First-principles data

compound & symmetry & system & functional & remark & result \\
\hline
monoclinic ZrO2 & P21/c & C on O's site next to Sr on Zr's site, charge +2, at a 3-fold site of O, C1 symmetry, local vibrational mode: the 3rd highest of 3 & HSE06 at r²SCAN's lattice & its lab check passed, but had no case like this; the structure may be metastable in r2SCAN & mode frequency (harmonic) 865 cm^-1 \\
bare Mo(110) & - & band of the bend of CH bonded to two C and Mo (the lower in wavenumber of 2 such; one mode per cell) at the reacting site after the step RuCp2 → Ru(C5H5)* + C5H5*, 1.1 nm² cell & r²SCAN+rVV10 & such values missed their lab check in r2SCAN+rVV10; the product may have lower forms & harmonic normal-mode frequency 663 cm^-1; harmonic frequency with H replaced by D 474 cm^-1 \\
GaN (gallium nitride) & - & Ga-site Al, charge 0, C3v symmetry, local vibrational mode: the highest of 2, 2-fold degenerate, in a phonon gap & RPBE at r²SCAN's lattice & its lab check passed, but had no case like this & mode frequency (harmonic) 387 cm^-1 \\
amorphous SiO2 slab bearing 4.1 OH per square nanometer of surface & - & band of the symmetric C-H stretch of CH3 bonded to C (2 modes per cell) at the reacting site before the step O-H* + (O)2Hf(NEtMe)2* → (O)3Hf(NEtMe)* + HNEtMe (earlier: Hf(NEtMe)4 binds at O-H and loses NEtMe as HNEtMe, then the grafted group loses NEtMe as HNEtMe to another O-H), in-plane cell area of 1.5 nm² & rev-vdW-DF2 & such values missed their lab check in r2SCAN+rVV10; one small patch, and a learned potential made the glass & intensity-weighted mean harmonic frequency 2926 cm^-1 \\
pristine (0001) face of beta-Si3N4 & - & band of the symmetric N-C stretch of CH3 bonded to N (mixed with the rock of CH3 bonded to N; Si-N stretch of N bonded to two C and Si; one mode per cell) at the reacting site after the step SiMe3(NMe2) → SiMe3* + NMe2*, in-plane cell area of 1.5 nm² & r²SCAN+rVV10 & such values missed their lab check in r2SCAN+rVV10; the product may have lower forms & harmonic normal-mode frequency 1020 cm^-1; harmonic frequency with H replaced by D 854 cm^-1 \\
monoclinic HfO2 & P21/c & La on Hf's site next to interstitial H, charge -2, C1 symmetry, local vibrational mode: the highest of 3 & HSE06 at r²SCAN's lattice & - & harmonic frequency calculated in the 96-atom host supercell with one k-point 1352 cm^-1 \\
AlN (aluminum nitride) & - & defect pair of N-site O and N-site S, charge 0, C1 symmetry, local vibrational mode: the only one, in a phonon gap & r²SCAN & its lab check passed, but had no case like this & mode frequency (harmonic) 607 cm^-1; harmonic frequency ω with the defect oxygen atom labeled as ¹⁸O instead of ¹⁶O 596 cm^-1 \\
hydroxylated α-Al2O3(0001) with a bridging OH density of 15.3 nm⁻² & - & band of the O-H stretch of weakly hydrogen-bonded OH bonded to two Al (one mode per cell) at the reacting site after the step O-H* + MoOCl4 → O-MoOCl3* + HCl, in-plane cell area of 1.4 nm² & GGA-PBEsol & such values missed their lab check in r2SCAN+rVV10; the product may have lower forms & harmonic normal-mode frequency 3544 cm^-1 \\
hexagonal La2O3 & P-3m1 & defect pair of La-site Al and a vacant O site, charge +2, at a 6-fold site of O, 4-fold site of O and a 4-fold site of O, C1 symmetry, local vibrational mode: the 4th highest of 4 & r²SCAN & its lab check passed, but had no case like this & mode frequency (harmonic) 603 cm^-1; harmonic vibrational frequency with ¹⁸O substituted for ¹⁶O at an O site 1.82 Å from the defect Al atom 589 cm^-1 \\
Ru(0001) (clean) & - & band of the antisymmetric C-H stretch of CH3 bonded to three Ru (one mode per cell) at the reacting site after the step AlMe2(OiPr) → AlMe(OiPr)* + Me*, in-plane cell area of 1.0 nm² & rev-vdW-DF2 & such values missed their lab check in r2SCAN+rVV10; the product may have lower forms & harmonic normal-mode frequency 2780 cm^-1 \\
Rh(111) (clean) & - & band of the C-C stretch of CH bonded to two C and Co (mixed with the bend of CH bonded to two C and Co; the higher in wavenumber of 2 such; 2 modes per cell) at the reacting site after the step CoCp(CO)2 → Co(C5H5)(CO)* + CO*, in-plane cell area of 1.0 nm² & r²SCAN+rVV10 & such values missed their lab check in r2SCAN+rVV10; the product may have lower forms & intensity-weighted mean harmonic frequency 1367 cm^-1; harmonic frequency with H replaced by D 1334 cm^-1 \\
adsorbate-free Ge(100) with tilted dimers in a p(2×2) arrangement & - & band of the Hf-N stretch of N bonded to two C and Hf (one mode per cell) at the reacting site after the step Hf(NEtMe)4 → Hf(NEtMe)3* + NEtMe*, in-plane cell area of 1.3 nm² & rev-vdW-DF2 & the product may have lower forms & harmonic normal-mode frequency 514 cm^-1 \\